| Formula | System | Theory | Remark | Result |
|---|---|---|---|---|
| Si DB with three O nearest neighbours near the interface of SiO2/4H-SiC, polar faces | 4.6 Å into the amorphous SiO2 from interface 1, the Si face, (0001), of 4H-SiC against SiO2, total charge 0, reaction: Si-H + NH3 → Si-NH2 + H2 | RPBE | one path at one site in one model; an end point may not be fully relaxed; the path dips below its start; not checked against measurements | forward barrier 1.83 eV; reaction energy (final less initial state) -0.50 eV |
| a Si dangling bond (backed by two Ge and one O) near the interface of HfO2/SiO2 on Si0.75Ge0.25(001) strained to Si | 0.4 Å into the Si0.75Ge0.25 from interface 4, the lower (001) face of Si0.75Ge0.25 against SiO2, total charge 0, reaction: Si• + H2O → Si-OH + H | HISS | one path at one site in one model; the molecule starts bonded to another atom; the released atom ends up bonded, not free; more than one step, with one saddle converged; not checked against measurements | forward barrier 1.96 eV |
| ordinary Al–O bond in the vicinity of the interface of amorphous Al2O3 on amorphous InGa3Zn2O8 | 0.1 Å into the amorphous InGa3Zn2O8 from interface 1, total charge 0, reaction: among the atoms of Al-O + H2, a step that breaks In-O and H-H and forms In-H, Zn-O and O-H | r²SCAN+rVV10 | one path at one site in one model; a more direct path may be much lower; not checked against measurements | forward barrier 0.95 eV; reverse barrier 0.03 eV |
| near-interface N dangling bond with three Ga back bonds for SiO2 on polar-oriented GaN | 1.0 Å into the GaN from interface 2, the N face, (000-1), of GaN against SiO2, total charge 0, reaction: N• + H2 → N-H + H | r²SCAN+rVV10 | one path at one site in one model; the reactants have a lower arrangement; not checked against measurements | forward barrier 0.37 eV |
| oxygen vacancy near the a-HfO2/a-InGaZn4O7 interface | 5.5 Å into the amorphous HfO2 from interface 2, total charge +2, reaction: H in the O vacancy + H on a nearby anion → the vacancy + H2 | r2SCAN | one path at one site in one model; the H2 is bound to the site; more than one step, with one saddle converged; the reactants have a lower arrangement; not checked against measurements | forward barrier 1.65 eV |
| an O vacancy near the interface of orthorhombic Hf0.5Zr0.5O2(100) on amorphous SiO2 | 0.3 Å into the orthorhombic Hf0.5Zr0.5O2 from interface 2, total charge +1, reaction: H in the O vacancy → the vacancy + H on a nearby anion | HISS | one path at one site in one model; not checked against measurements | forward barrier 2.39 eV; reverse barrier 1.26 eV; reaction energy (final less initial state) 1.13 eV |
| Si₂Ge≡Si• centre near the HfO2/SiO2/Si0.5Ge0.5(001) interface, Si0.5Ge0.5 pseudomorphically strained to Si | 0.5 Å into the Si0.5Ge0.5 from interface 1, the upper (001) face of Si0.5Ge0.5 against SiO2, total charge 0, reaction: Si• + H2 → Si-H + H | HISS | one path at one site in one model; the bonds that change differ from those named; the released atom ends up bonded, not free; the same calculation in HSE06 missed its lab check | forward barrier 1.54 eV; reverse barrier 1.31 eV; reaction energy (final less initial state) 0.22 eV |
| In dangling-bond defect (two In–P back bonds, one In–O) in the interfacial region of Al2O3 on In-terminated InP(001) | 0.5 Å into the InP from interface 1, the upper cation-terminated (001) face of InP against Al2O3, total charge 0, reaction: In• + H2 → In-H + H | LC-ωPBE | one path at one site in one model; the released atom ends up bonded, not free; not checked against measurements | forward barrier 1.16 eV |
| dangling bond of Ge3≡Ge• type near the Ge(001)/Al2O3 interface | 0.6 Å into the Ge from interface 2, the lower (001) face of Ge against Al2O3, total charge +1, reaction: Ge-H + H in a bond of the channel → bare Ge + H2 | HSE06 | one path at one site in one model; an end point may not be fully relaxed; more than one step, with one saddle converged; the path dips below its start; the reactants have a lower arrangement; not checked against measurements | forward barrier 0.74 eV |
| near-interface V_O in a HfO2/SiO2/Si(001) heterostructure | 0.3 Å into the Si from interface 1, the upper (001) face of Si against SiO2, total charge 0, reaction: Si-Si + H2O → Si-OH + H-Si | HSE06 | one path at one site in one model; not checked against measurements | forward barrier 3.32 eV; reverse barrier 1.64 eV; reaction energy (final less initial state) 1.68 eV |
| a Ga dangling bond (backed by two As and one O) near the interface of Al2O3 on Ga-terminated GaAs(001) | 0.8 Å into the GaAs from interface 1, the upper cation-terminated (001) face of GaAs against Al2O3, total charge 0, reaction: Ga• + HF → Ga-F + H | HISS | one path at one site in one model; the released atom ends up bonded, not free; an end point may not be fully relaxed; not checked against measurements | forward barrier 0.05 eV; reverse barrier 1.15 eV; reaction energy (final less initial state) -1.10 eV |
| SiO2 on strained Si0.5Ge0.5(001), lattice-matched in-plane to Si | Si dangling bond (backed by two Si and one Ge, a centre of the Pb family) near the interface, 0.9 Å into the Si0.5Ge0.5 from interface 1, total charge +1, reaction: Si-H + H on an anion → bare Si + H2 | HISS | one path at one site in one model; the reactants have a lower arrangement; the same calculation in HSE06 missed its lab check | forward barrier 0.74 eV; reaction energy (final less initial state) 0.56 eV |
| regular O atom near the a-Al2O3/a-In3GaZn2O8 interface | 6.7 Å into the amorphous In3GaZn2O8 from interface 2, total charge +1, reaction: O-H → H on another O, sought towards the channel's middle | r2SCAN | one path at one site in one model; not checked against measurements | forward barrier 0.16 eV; reverse barrier 0.20 eV; reaction energy (final less initial state) -0.04 eV |
| an N dangling bond (backed by three Al) near the interface of Al2O3 on Al0.25Ga0.75N(0001) | 1.1 Å into the Al0.25Ga0.75N from interface 2, the N face, (000-1), of Al0.25Ga0.75N against Al2O3, total charge +1, reaction: among the atoms of N-H + H on an anion, a step that breaks N-H, Al-O and O-H and forms N-H and O-H | HISS | one path at one site in one model; a more direct path may be much lower; not checked against measurements | forward barrier 2.07 eV; reverse barrier 1.18 eV |
| V_N near the Si3N4/GaN interface on the polar faces of GaN | 5.1 Å into the amorphous Si3N4 from interface 1, the Ga face, (0001), of GaN against Si3N4, total charge +1, reaction: among the atoms of the N vacancy + H2, a step that breaks Si-N, Si-N and H-H and forms H-Si, N-Si, Si-H, Si-H and Si-N | HSE06 | one path at one site in one model; a more direct path may be much lower; not checked against measurements | forward barrier 0.50 eV |
| oxygen vacancy near the a-Al2O3/a-InGaZnO4 interface | 5.1 Å into the amorphous Al2O3 from interface 1, total charge +1, reaction: H in the O vacancy → the vacancy + H on a nearby anion | HSE06 | one path at one site in one model; not checked against measurements | forward barrier 2.34 eV; reverse barrier 0.69 eV; reaction energy (final less initial state) 1.65 eV |